Computed values

Q: What does r2SCAN give for Sr3Co4Ge4 (I-43m)?
A: The net magnetization is 0.0 μB/atom.

Task: estimate the r2SCAN result for trigonal Mg4 O9 Sb2 (P-3c1).
Answer: heat of formation -2.4 eV per atom

Task: estimate the r2SCAN result for monoclinic Ge1 Nb1 S4 (Pm).
Answer: α_sol (flat surface) 73 %, luminous transmittance in daylight (200 nm film) 10 %, E_p,mid/E_p,max of the three principal plasma energies 0.93, optical reflectance for 555 nm light 15 %, negative of the ratio of the real to the imaginary part of the permittivity at 555 nm 0.00 and variation of reflectance R with polarisation at 555 nm 11 points

Q: What does r2SCAN with independent particles and HSE06's gap, where absorption reaches 1 per μm give for α-NbO(PO4) (remark: by direct transitions alone, 0.25 eV above the indirect gap)?
A: The photon energy at which the absorption coefficient reaches 1 μm⁻¹ is 5.22 eV.